DFT results

At the HSE level, a substitutional S impurity complexed with a substitutional Te impurity in silicon-I (charge +1, spin 1/2, about Cs symmetry, nucleus: Te with 3 Si at 2.56 to 2.57 Å, part of the defect, 4.04 Å from the atom with the most spin) (remark: probably depends on the cell's size; sensitive to the k-mesh) shows a local spin population from Voronoi analysis of 0.013 electrons, a site-projected net spin of s character (PAW sphere) of 0.009 electrons, a site-projected net spin of p character (PAW sphere) of -0.004 electrons and a d-orbital spin population in the atom's PAW sphere of 0.002 electrons.

According to r2SCAN on HSE06 geometries, a substitutional La impurity at the Hf site complexed with the Cu interstitial in monoclinic hafnium oxide in P2$_1$/c (charge -1, spin 1/2, about C1 symmetry, nucleus: Hf with 7 O at 2.03 to 2.29 Å, 4.31 Å from the atom with the most spin) (remark: this charge is never the stable one) has a local spin population from Voronoi analysis of 0.022 electrons.

At the PBEsol on HSE06 geometries level, a substitutional O impurity at the C site complexed with a substitutional S impurity at the C site in 4H-silicon carbide (4H polytype, charge +1, spin 1/2, on the hexagonal site of C and the hexagonal site of C, about C1 symmetry, nucleus: C with 4 Si at 1.88 to 1.89 Å, 4.73 Å from the atom with the most spin) (remark: probably depends on the cell's size; sensitive to the k-mesh) shows a local spin population from Voronoi analysis of 0.011 electrons.

At the DD-PBE0 on HSE06 geometries level, a substitutional Ga impurity at the Hf site complexed with a substitutional Si impurity at the Hf site in HZO in Pc (polar orthorhombic phase, Hf and Zr in alternate (001) planes, charge 0, spin 1/2, about C1 symmetry, nucleus: Si with 6 O at 1.74 to 1.91 Å, part of the defect, 1.74 Å from the atom with the most spin) (remark: a lower, rearranged state exists) shows a local spin population from Voronoi analysis of -0.012 electrons.